First-principles data

Al2 In3 Ti3(10-10) in P-62m, no. 189, 12.8 Å thin film / hybrid DFT (HSE06) (remark: doubtful: it includes the strain energy of another functional's geometry) / surface formation energy 1.38 J m-2
Ag2 W3(0 0 1) in C2/m, no. 12, 7.9 Å thin film / DFT (r2SCAN) / electronic DOS in a window of about ±0.2 eV centered on the Fermi energy 0.856 states/eV per atom
Ge4 Ni6 Ti1 in P-6m2, no. 187 / LAK (remark: doubtful: it includes the strain energy of another functional's geometry) / formation enthalpy -0.23 eV per atom
Ca1 Mg2 Rh1(0 1 0) in Pnma, no. 62, 7.8 Å thin film / hybrid DFT (HSE06) / vacuum work function 3.17 eV
Nb2WMo4 in R3m, Cr substituting for Mo (next to 4 Mo and 4 Nb), 1 in 16 / hybrid DFT (HSE06) (remark: doubtful: it includes the strain energy of another functional's geometry) / substitution energy E<sub>sub</sub> 1.50 eV
Ca2 Ra1 Sb2 in P-3m1, no. 164, sulfur substitutional on antimony (SSb), on 1 of 12 sublattice sites / DFT (r2SCAN) / substitution energy E<sub>sub</sub> -0.73 eV
Ca1 Sc4 Zn5(1 1 0) in P4/mmm, no. 123, 9.5 Å thin film / WC / electronic DOS in a window of about ±0.2 eV centered on the Fermi energy 1.015 states/eV per atom
Mg3VO4 in Pm-3m, neutral V vacancy, 32-atom cell / HLE17 (remark: doubtful: the moment doesn't fit the electron count, so bands are partly filled on this k-mesh) / total spin magnetic moment of the cell 1.47 Bohr magnetons / highest spin magnetic moment among all atomic sites 2.536 Bohr magnetons
Co12 Hf2 Si7 in P-6, no. 174, neutral vacancy on the cobalt sublattice (VCo) (9-fold site), 42-atom host supercell, chemical potentials taken from the elemental phases / MACE-MPA-0+D3(BJ) (machine-learned potential) / defect formation energy 2.23 eV
Ga4 La3 Y1 in P4/mmm, no. 123, neutral vacancy on the lanthanum sublattice (VLa) (8-fold site), calculated in a cell of 32 atoms / DFT (r2SCAN) / electronic DOS in a window of about ±0.4 eV centered on the Fermi energy 0.627 states/eV per atom
Al2 Ti1 W5 in P-4m2, no. 115 / r2SCAN+SOC / electronic DOS in a window of about ±0.4 eV centered on the Fermi energy 0.479 states/eV per atom
La1 Ni1 Pt1 Sc1 Zn4 in Amm2, no. 38 / mBEEF (remark: doubtful: it includes the strain energy of another functional's geometry) / mixing enthalpy with respect to Amm2 La<sub>2</sub>PtNiZn<sub>4</sub> and Amm2 Sc<sub>2</sub>PtNiZn<sub>4</sub> 39.28 meV atom⁻¹
Ge7 S1 Se3 Te3 in Cm, no. 8, antimony substitutional on germanium (SbGe) (site 2 of 7), on 1 of 28 sublattice sites / DFT (PBEsol) / substitution energy E<sub>sub</sub> 0.81 eV
Ag2 As1 Cu1 O4 in P1, no. 1, chlorine substitutional on oxygen (ClO) (site 3 of 4), on 1 of 16 sublattice sites / DFT (PBEsol) / substitution energy E<sub>sub</sub> 0.97 eV
Cr1 Cs1 Se2(11-20) in R-3m, no. 166, 3.9 Å thin film / HISS / highest spin magnetic moment among all atomic sites 3.223 Bohr magnetons
CsAgBr2Cl in I4/mmm, neutral Ag vacancy (next to 4 Br and 2 Cl), 30-atom cell, from the pure elements / PET-OMat-S (machine-learned potential) / defect formation energy 1.68 eV